DFT results

Within GGA-PBE, Hf2FeCoSb2 (P-4m2) is found to have a volume of 19 Å³ per atom.

Within HSE, monoclinic Rb2KScF6 is found to have a computed least direct gap of 8.92 eV.

Cu2BeTiS4 (P-42m) was studied in r2SCAN+rVV10, where its formation energy equals -0.8 eV per atom.

rutile titania (P4_2/mnm) was studied in r2SCAN+U, where its density equals 4.23 g/cm³ and its energy above competing phases equals 8 meV/atom. Experiment gives it a density of 4.26 g/cm³ (rutile, 298 K).

K2Bi2SnSe6 (P-31m) was studied in r2SCAN+rVV10, where its volume equals 31 Å³ per atom.

Within HSE, NaTbO2 (I41/amd) (remark: 4f levels left out) is found to have a computed least direct gap of 5.77 eV.

GdCo2Si2 (I4/mmm) was studied in GGA-PBE, where its formation energy equals -0.8 eV per atom.

SrLaCrO4 (I4mm) was studied in r²SCAN, where its volume equals 13 Å³ per atom.

lutetium tantalate (Pnc2) was studied in r2SCANh, where its formation energy equals -3.5 eV per atom.

Ar2LaMoF6 (Fm-3m) was studied in r2SCAN+U, where its volume equals 17 Å³ per atom.

SbAsF8 (P1) was studied in r2SCAN+D4, where its density equals 3.62 g/cm³ and its energy above competing phases equals 16 meV/atom.

FeMoO(PO4) (C2/c) was studied in a study of an altermagnet's splitting in HSE06 (with r2SCAN+U's k-mesh correction) (remark: from a coarse k-mesh), where its mean altermagnetic splitting in HSE06 equals 0.139 eV.

CuCdOCl (R3m) was studied in r²SCAN, where its formation energy equals -0.9 eV per atom.

Within r²SCAN, TlTaS3 (P63mc) is found to have a density of 6.31 g/cm³, an energy above competing phases of 64 meV/atom and a cohesive energy of 4.65 eV/atom.

KPt4Ge2 (I41/amd) was studied in r²SCAN, where its volume equals 18 Å³ per atom.

Within GGA-PBE, ZrCo2Si2 (I4/mmm) is found to have a density of 6.50 g/cm³, an energy above competing phases of -39 meV/atom, a cohesive energy of 5.88 eV/atom and a states at Fermi level of 0.50 per eV per atom.